[r2SCAN meta-GGA] MgCoS₂ [#160]: density = 2.99 g/cm³, cohesive energy = 4.10 eV/atom
[r2SCAN+rVV10] Ta₃C₂O₂ [#166]: density = 12.47 g/cm³, cohesive energy = 8.13 eV/atom, states at Fermi level = 0.376 per eV per atom
[r2SCAN+rVV10] LaBi₂ScO₆ [#4]: density = 7.85 g/cm³, energy above competing phases = 36 meV/atom, cohesive energy = 5.65 eV/atom
[r2SCAN meta-GGA] GeSi₂N₄ [#176]: density = 3.99 g/cm³, energy above competing phases = 2 meV/atom, cohesive energy = 5.53 eV/atom
[r2SCAN+rVV10] GaP3N6 [P21/c]: density = 3.79 g/cm³, energy above competing phases = -18 meV/atom, cohesive energy = 4.78 eV/atom
[r2SCAN meta-GGA] Fe2CuGe [P4/mmm]: density = 8.35 g/cm³, energy above competing phases = 62 meV/atom, cohesive energy = 4.26 eV/atom, states at Fermi level = 0.52 per eV per atom
[r2SCAN+rVV10] Ni₂Sb₂Se₅ [#12]: density = 6.46 g/cm³, energy above competing phases = 46 meV/atom, cohesive energy = 3.50 eV/atom, states at Fermi level = 0.04 per eV per atom
[r2SCAN meta-GGA] MnPt₂ [#123]: density = 16.60 g/cm³, energy above competing phases = 68 meV/atom, cohesive energy = 5.39 eV/atom, states at Fermi level = 0.31 per eV per atom
[r2SCAN meta-GGA] Ba₂RuO₆ [#38]: density = 5.84 g/cm³, energy above competing phases = 52 meV/atom, cohesive energy = 4.93 eV/atom, states at Fermi level = 0.23 per eV per atom
[r2SCAN+U] Mg2Nb2VO8 [C2/c]: density = 4.72 g/cm³, energy above competing phases = 10 meV/atom
[r2SCAN meta-GGA] SrCoMnN₂ [#131]: density = 6.06 g/cm³, energy above competing phases = 282 meV/atom, cohesive energy = 4.25 eV/atom, states at Fermi level = 0.29 per eV per atom
[r2SCAN meta-GGA] Sr₃GaSb₃ [#12], no spin: density = 4.71 g/cm³, cohesive energy = 3.27 eV/atom; vs experiment: Sr3GaSb3 (P21/c): density = 4.92 g/cm³ (theoretical density from unit cell)